rhombohedral CsInO₂ [R3m] by r2SCAN => mass density 6.761 g/cm3, mean nearest-neighbour distance 2.437 Å, a-axis length 3.418 Å, c-axis lattice parameter 20.37 Å, avg. NN distance at the Cs site (6 neighbors) 3.025 Å
trigonal LuInAl₂O₆ [P-3m1] by SevenNet-l3i5 (machine-learned potential) => formation energy from the elements -2.80 eV atom⁻¹
AgCuScAlS4 [I-4] by B1WC (remark: doubtful: it includes the strain energy of another functional's geometry) => ΔE_mix vs. I-42m AgCuAl₂S₄ and I-42m AgCuSc₂S₄ -5.582 meV per atom
rhombohedral Mg₂Hg₂Se₃Te [R3m], (11-20) biaxial strain, ε∥ = +2%, ε⊥ = 0 by MACE-MPA-0 (machine-learned potential) => lowest zone-center optical phonon frequency (negative if imaginary) 21.67 cm-1
rhombohedral GeBi₂Te₄ [R-3m], [1-100] axis strained by +1.5%, remaining dimensions unchanged by HSE06 => calculated lowest direct bandgap 1.034 eV [expt.: unstrained GeBi2Te4 (R-3m): band gap 0.18 eV]
monoclinic Sc₂S₃ [C2/m] by HSE06 => a-axis length 6.397 Å, b-axis lattice constant 11.06 Å, c-axis lattice parameter 6.372 Å, mass density 2.909 g/cm3, mean nearest-neighbour distance 2.551 Å, β (conventional cell) 109.5 ° [expt.: Sc2S3 (Fddd): density 2.897 g/cm³ (directly measured density)]
wurtz-stannite Cu₂CdSiSe₄ by GLLB-SC => calculated band gap Eg 1.52 eV
hexagonal YTeH [P6₃/mmc] by TASK => direction-averaged hole mass mh (harmonic mean) 0.280 mₑ
cubic RhCu₂ [Fd-3m] by HSE06 => mean density of states in a window of roughly ±0.2 eV centred on EF 0.459 states/eV per atom, spin polarization near the Fermi level -49.09 %, maximum site-projected spin moment 0.934 Bohr magnetons
tetragonal FeRh₂In [P4/mmm] by HSE06 => formation energy from the elements -0.61 eV atom⁻¹
monoclinic CdMgZnSSe₂ [Cc], under uniaxial strain of +1.5% in the [010] direction by MACE-MPA-0 (machine-learned potential) => elastic strain energy 0.883 meV per atom, axial stress under uniaxial loading (tensile positive) 0.733 GPa
trigonal Y₂HfN₃ [P-3m1] by PET-OMat-S (machine-learned potential) (remark: without LO-TO splitting) => highest Γ-point phonon frequency 513 cm-1